{"formula": "C2H10As2N2O4", "sg": "C2/c", "case": "H vacancy, site 8f at 0.15 0.19 0.95, in equilibrium with the phases into which the crystal would decompose", "xc": "r²SCAN+rVV10 with HSE06 band edges", "energy of formation for net charge +1 with the electron chemical potential at the VBM [eV]": 1.03, "energy of formation for net charge 0 with the electron chemical potential at the VBM [eV]": 2.10, "energy of formation for net charge -1 with the electron chemical potential at the VBM [eV]": 3.28}